DFT results

compound	space group	system	theory	remark	result
rutile GeO2	P42/mnm	Se on O's site	r2SCAN with HSE06 band edges	-	zero-phonon line energy E_ZPL for capture of an electron by the defect with charge +1 1.88 eV; lattice reorganization energy λ (e⁻ capture, initial q = +1) 0.86 eV; mean phonon energy of the q → q − 1 electron-capture transition with q = +1 69 meV; lower bound on the Huang–Rhys factor S for electron capture in charge state +1 12.5; configuration-coordinate crossing-point barrier for electron capture by the +1 charge state 0.30 eV; FWHM at room temperature of the luminescence from electron capture by a centre of charge +1 0.62 eV
wurtzite aluminum nitride	-	Pt interstitial defect (Pt_i), neutral, defect concentration 1 × 10²⁰ cm⁻³	HSE06 (partly with r2SCAN force constants) + T-matrix and Boltzmann transport	the same calculation in r2SCAN missed its lab check	mode-averaged phonon-defect scattering rate at 2 THz with only the interatomic force constants (IFCs) perturbed 0.83 ns⁻¹; mode-averaged phonon-defect scattering rate at 3 THz with only the interatomic force constants (IFCs) perturbed 5.3 ns⁻¹; mode-averaged phonon-defect scattering rate at 4 THz with only the interatomic force constants (IFCs) perturbed 25 ns⁻¹; mode-averaged phonon-defect scattering rate at 6 THz with only the interatomic force constants (IFCs) perturbed 180 ns⁻¹; mode-averaged phonon-defect scattering rate at 8 THz with only the interatomic force constants (IFCs) perturbed 170 ns⁻¹; mode-averaged phonon-defect scattering rate at 12 THz with only the interatomic force constants (IFCs) perturbed 200 ns⁻¹
polar orthorhombic zirconia	-	Fe interstitial defect (Fe_i)	r2SCAN with HSE06 band edges	a lower state may be missing; a further charge may be stable	lowest thermodynamically stable charge state -2 e
amorphous HfO2 with a surface OH density of 6.7 nm⁻²	-	surface Hf atom (bonded to 6 O, and to F of the adsorbate; 3.3 Å below the adsorbate-free surface's top heavy atom; one of 2 alike) beside intact adsorbed TaF5, adsorbate coverage of 0.84 per nm²	r2SCAN+rVV10	one small patch, and a learned potential made the glass	shortest Hf–O bond 1.99 Å; distance from Hf to its farthest bonded O neighbor 2.27 Å; d(Hf–F_ads) 2.15 Å
diffusion of the interstitial H along the Σ11 (113)[1-10] symmetric tilt grain boundary in fluorite CoSi2	-	-	DFT-r2SCAN	not checked against measurements	energy barrier to migration along [1-10] 0.73 eV; energy barrier to migration along [33-2] 0.86 eV; lowest activation energy for migration along the boundary minus that in the bulk 0.52 eV; migration barrier in the easiest direction minus the bulk's, plus the segregation energy 0.02 eV
OH-terminated α-cristobalite SiO2(101), 4.9 single SiOH/nm²	-	reaction O-Ga(NMe2)2* + H → O-Ga(NMe2)* + HNMe2 (ligand's removal by a hydrogen atom; following O-H* + Ga(NMe2)3 → O-Ga(NMe2)2* + HNMe2; the grafted Ga is bonded to one O and one OH of the surface), cell cross-section 1.63 nm² parallel to the surface	ωB97M-V//r2SCAN+rVV10	not checked against measurements; the saddle may be that of another motion	surface reaction barrier from the adsorbed reactant, E_act 0.16 eV; E_TS − E(separated reactants) 0.18 eV; reverse barrier from the adsorbed products 1.89 eV; maximum uphill energy along the full pathway through desorption, from any state to any later one 0.94 eV
amorphous In-Ga oxide (In:Ga = 2:1)	-	Ga atom (with a share of the trapped electrons; neighbours O at 1.91, 1.94 and 1.95 Å; nearest metal In at 2.72 Å; 3.99 Å from the defect) at an O vacancy holding one H (charge -1; as H on metal; the missing O was bonded to 2 In and 1 Ga; nearest metals Ga at 1.9 Å, In at 2.1 Å, In at 2.3 Å, In at 3.2 Å and Ga at 3.3 Å)	LAK ΔSCF on r2SCAN geometries	not checked against measurements; a learned potential made the glass; metals trap two of the electrons, and in HSE06 such forms are almost never as stable as charge +1; without the cell's charged background, about 0.2 eV higher per unit of positive charge	Ga 2p core-level binding energy shift relative to the Ga average in the defect-free film -0.38 eV
Mn monomer on Al(100)	-	-	transition-state theory on RPBE with r2SCAN+rVV10's prefactor	the same calculation in r2SCAN+rVV10 missed its lab check on barriers; the prefactor is assumed, and may be tenfold off; only a scale, as the barrier is under 3 kT	surface exchange rate per path for the adatom at 400 °C 5e+11 s⁻¹
amorphous In-Zn-O with In:Zn = 1:2	-	O atom (bonded to 2 In and 2 Zn; 2.88 Å from the defect) at interstitial H (charge -1; as H on metal; nearest metals Zn at 1.8 Å, In at 2.0 Å, Zn at 2.8 Å, Zn at 3.0 Å and In at 3.0 Å)	DFT-r2SCAN	such values missed their lab check; a learned potential made the glass; usually not the lowest form at this charge	nuclear quadrupole coupling constant C_Q of ¹⁷O 2.74 MHz; EFG asymmetry parameter η 0.31
a shorted capacitor of polar (Pca21) Hf0.5Zr0.5O2 (001) between Au(111) electrodes	-	8 cation planes thick, ordered alloy, fcc Au strained to fit the film, abrupt single-domain model, polarization counted from cubic fluorite	LDA on r2SCAN+rVV10 geometries	the same calculation in HSE06 missed its lab check; an electrode reconstructed	hole barrier Φ_h at the interface with positive bound polarization charge 1.42 eV
Zn diffusion along the Σ13 (320)[001] symmetric tilt grain boundary in fcc Cu	-	-	RPBE	the same calculation in r2SCAN missed its lab check	energy change on segregation from the lowest-energy site in bulk Cu (negative if energetically favourable) -0.16 eV
reaction Mo(C6H6)2* → Mo(cyclo[CCHCHCHCHCH])(C6H6)* + H* on Mo/Si-terminated tetragonal MoSi2(110)	-	-	rev-vdW-DF2	-	C-H bond length in the transition state (breaking bond) 1.61 Å; magnitude of the imaginary frequency at the transition state in the rigid-slab approximation 828 cm-1; transition-state net Bader charge of the adsorbate -0.24 e; ZPVE correction to the forward barrier height -0.18 eV